palladinite (PdO) by DFT (r2SCAN) -> theoretical Eg 0.00 eV; vs experiment: band gap 1.0 eV
Dy2NiMnO6 (space group P21/c) by r²SCAN+U -> heat of formation -2.90 eV atom⁻¹